Compound & Space group & Method & Result \\
\hline
YRhO$_3$ & Pnma, orthorhombic & r2SCAN meta-GGA & electric field gradient V$_{zz}$ at Y -8.59 ×10²¹ V/m²; Y-site field-gradient asymmetry parameter 0.48; electric field gradient V$_{zz}$ at Rh -3.19 ×10²¹ V/m²; Rh-site field-gradient asymmetry parameter 0.91 \\
RbOsO3 & P63/mmc & r2SCAN meta-GGA & electric field gradient V$_{zz}$ at Rb 2.50 ×10²¹ V/m²; Rb-site field-gradient asymmetry parameter 0.00; magnitude of C$_Q$(Rb) 8.07 MHz; highest ν$_{NQR}$(Rb) 4.04 MHz; electric field gradient V$_{zz}$ at O -4.32 ×10²¹ V/m²; O-site field-gradient asymmetry parameter 0.56 \\
La$_3$Rh$_2$Zn & P4/mmm, tetragonal & r2SCAN meta-GGA & electric field gradient V$_{zz}$ at Rh -2.38 ×10²¹ V/m²; Rh-site field-gradient asymmetry parameter 0.00; electric field gradient V$_{zz}$ at Zn 2.98 ×10²¹ V/m²; Zn-site field-gradient asymmetry parameter 0.00; magnitude of C$_Q$(Zn) 8.80 MHz; highest ν$_{NQR}$(Zn) 2.64 MHz \\
NiSnBi & R-3m, rhombohedral & r2SCAN+rVV10 & electric field gradient V$_{zz}$ at Bi 22.3 ×10²¹ V/m²; Bi-site field-gradient asymmetry parameter 0.00; magnitude of C$_Q$(Bi) 228 MHz; highest ν$_{NQR}$(Bi) 38.0 MHz \\
CaNi2O4 & C2/c & r2SCAN+U & electric field gradient V$_{zz}$ at Ca 4.24 ×10²¹ V/m²; Ca-site field-gradient asymmetry parameter 0.27; magnitude of C$_Q$(Ca) 4.19 MHz; highest ν$_{NQR}$(Ca) 0.891 MHz \\
La$_4$NiGa & C2/c, monoclinic & r2SCAN meta-GGA & electric field gradient V$_{zz}$ at Ni 9.00 ×10²¹ V/m²; Ni-site field-gradient asymmetry parameter 0.65; magnitude of C$_Q$(Ni) 35.3 MHz; highest ν$_{NQR}$(Ni) 18.8 MHz; electric field gradient V$_{zz}$ at Ga 5.13 ×10²¹ V/m²; Ga-site field-gradient asymmetry parameter 0.25 \\
Hg$_2$RhF$_8$ & P-1, triclinic & r2SCAN meta-GGA & electric field gradient V$_{zz}$ at Rh -21.0 ×10²¹ V/m²; Rh-site field-gradient asymmetry parameter 0.30 \\
PdLaBa$_2$O$_6$ & #225 & r2SCAN meta-GGA & electric field gradient V$_{zz}$ at Ba 0.00 ×10²¹ V/m²; electric field gradient V$_{zz}$ at La 0.00 ×10²¹ V/m²; electric field gradient V$_{zz}$ at Pd 0.00 ×10²¹ V/m²; electric field gradient V$_{zz}$ at O 8.89 ×10²¹ V/m²; O-site field-gradient asymmetry parameter 0.00; magnitude of C$_Q$(O) 5.50 MHz \\
Zn$_2$SnF$_6$ & P-31m, trigonal & r2SCAN meta-GGA & electric field gradient V$_{zz}$ at Zn 0.99 ×10²¹ V/m²; Zn-site field-gradient asymmetry parameter 0.00; magnitude of C$_Q$(Zn) 2.92 MHz; highest ν$_{NQR}$(Zn) 0.875 MHz; electric field gradient V$_{zz}$ at Sn -1.56 ×10²¹ V/m²; Sn-site field-gradient asymmetry parameter 0.00 \\
Cs$_2$FeVS$_4$ & Fddd, orthorhombic & r2SCAN+rVV10 & electric field gradient V$_{zz}$ at V -5.01 ×10²¹ V/m²; V-site field-gradient asymmetry parameter 0.20; magnitude of C$_Q$(V) 6.30 MHz; highest ν$_{NQR}$(V) 1.34 MHz; electric field gradient V$_{zz}$ at S 1.33 ×10²¹ V/m²; S-site field-gradient asymmetry parameter 0.38 \\
CoNi$_7$ & Fm-3m, cubic & r2SCAN meta-GGA & electric field gradient V$_{zz}$ at Co 0.00 ×10²¹ V/m² \\
CsBa2SnS4 & Cmcm & r2SCAN+rVV10 & electric field gradient V$_{zz}$ at Cs 1.68 ×10²¹ V/m²; Cs-site field-gradient asymmetry parameter 0.12; magnitude of C$_Q$(Cs) 0.139 MHz; highest ν$_{NQR}$(Cs) 0.030 MHz; electric field gradient V$_{zz}$ at Ba -5.61 ×10²¹ V/m²; Ba-site field-gradient asymmetry parameter 0.92 \\
Ni$_4$Rh$_4$Ga & I4/mmm, tetragonal & r2SCAN meta-GGA & electric field gradient V$_{zz}$ at Ni 0.46 ×10²¹ V/m²; Ni-site field-gradient asymmetry parameter 0.66; magnitude of C$_Q$(Ni) 1.79 MHz; highest ν$_{NQR}$(Ni) 0.958 MHz; electric field gradient V$_{zz}$ at Rh 0.73 ×10²¹ V/m²; Rh-site field-gradient asymmetry parameter 0.70 \\
YRuIn$_2$ & Cmcm, orthorhombic & r2SCAN meta-GGA & electric field gradient V$_{zz}$ at Y 8.58 ×10²¹ V/m²; Y-site field-gradient asymmetry parameter 0.94; electric field gradient V$_{zz}$ at Ru -7.10 ×10²¹ V/m²; Ru-site field-gradient asymmetry parameter 0.54; magnitude of C$_Q$(Ru) 79.0 MHz; highest ν$_{NQR}$(Ru) 22.5 MHz \\
NiRh & C2/m, monoclinic & r2SCAN meta-GGA & electric field gradient V$_{zz}$ at Ni -1.49 ×10²¹ V/m²; Ni-site field-gradient asymmetry parameter 0.15; magnitude of C$_Q$(Ni) 5.85 MHz; highest ν$_{NQR}$(Ni) 2.94 MHz; electric field gradient V$_{zz}$ at Rh -0.94 ×10²¹ V/m²; Rh-site field-gradient asymmetry parameter 0.52 \\
C8H6Br2Cu2N4 & P21/c & r2SCAN+rVV10 & electric field gradient V$_{zz}$ at Cu 3.93 ×10²¹ V/m²; Cu-site field-gradient asymmetry parameter 0.82; magnitude of C$_Q$(Cu) 20.9 MHz; highest ν$_{NQR}$(Cu) 11.5 MHz; electric field gradient V$_{zz}$ at Br -12.0 ×10²¹ V/m²; Br-site field-gradient asymmetry parameter 0.30 \\
Ta4Mo3Mn & P4/mmm & r2SCAN meta-GGA & electric field gradient V$_{zz}$ at Mn -3.23 ×10²¹ V/m²; Mn-site field-gradient asymmetry parameter 0.00; magnitude of C$_Q$(Mn) 25.8 MHz; highest ν$_{NQR}$(Mn) 7.73 MHz \\
Cs$_3$La(AsO$_4$)$_2$ & P-3m1, trigonal & r2SCAN meta-GGA & electric field gradient V$_{zz}$ at La 5.49 ×10²¹ V/m²; La-site field-gradient asymmetry parameter 0.00; magnitude of C$_Q$(La) 27.4 MHz; highest ν$_{NQR}$(La) 5.86 MHz; electric field gradient V$_{zz}$ at As -5.91 ×10²¹ V/m²; As-site field-gradient asymmetry parameter 0.00 \\
Ti$_4$C$_2$O & C2/m, monoclinic & r2SCAN meta-GGA & electric field gradient V$_{zz}$ at C 0.18 ×10²¹ V/m²; C-site field-gradient asymmetry parameter 0.86; electric field gradient V$_{zz}$ at O -2.06 ×10²¹ V/m²; O-site field-gradient asymmetry parameter 0.72; magnitude of C$_Q$(O) 1.28 MHz; highest ν$_{NQR}$(O) 0.354 MHz \\
Ni$_2$PtCu$_2$Ga$_2$ & C2/m, monoclinic & r2SCAN meta-GGA & electric field gradient V$_{zz}$ at Ni -1.52 ×10²¹ V/m²; Ni-site field-gradient asymmetry parameter 0.84; magnitude of C$_Q$(Ni) 5.95 MHz; highest ν$_{NQR}$(Ni) 3.31 MHz; electric field gradient V$_{zz}$ at Cu 2.25 ×10²¹ V/m²; Cu-site field-gradient asymmetry parameter 0.32 \\
ScRuSi & Pnma, orthorhombic & r2SCAN meta-GGA & electric field gradient V$_{zz}$ at Sc -1.39 ×10²¹ V/m²; Sc-site field-gradient asymmetry parameter 0.53; magnitude of C$_Q$(Sc) 7.42 MHz; highest ν$_{NQR}$(Sc) 1.54 MHz; electric field gradient V$_{zz}$ at Ru 4.04 ×10²¹ V/m²; Ru-site field-gradient asymmetry parameter 0.31 \\
Sc$_5$Mg$_2$Rh$_2$Cu & P4/mbm, tetragonal & r2SCAN meta-GGA & electric field gradient V$_{zz}$ at Mg -0.41 ×10²¹ V/m²; Mg-site field-gradient asymmetry parameter 0.30; magnitude of C$_Q$(Mg) 1.97 MHz; highest ν$_{NQR}$(Mg) 0.581 MHz; electric field gradient V$_{zz}$ at Rh -6.09 ×10²¹ V/m²; Rh-site field-gradient asymmetry parameter 0.94 \\
Cu$_3$Mo$_2$O$_{10}$ & P2$_1$/c, monoclinic & r2SCAN meta-GGA & electric field gradient V$_{zz}$ at Mo 2.57 ×10²¹ V/m²; Mo-site field-gradient asymmetry parameter 0.55; magnitude of C$_Q$(Mo) 1.36 MHz; highest ν$_{NQR}$(Mo) 0.389 MHz \\
CsRb$_3$Np$_2$Te$_6$ & C2/m, monoclinic & r2SCAN+rVV10 & electric field gradient V$_{zz}$ at Cs -8.35 ×10²¹ V/m²; Cs-site field-gradient asymmetry parameter 0.50; magnitude of C$_Q$(Cs) 0.693 MHz; highest ν$_{NQR}$(Cs) 0.145 MHz \\